Formula; Symmetry; Case; Method; ΔE_sub [eV]
RbMnO4; Pnma; Tc substituting for Mn, 1 in 4; DFT-HSE06; -3.4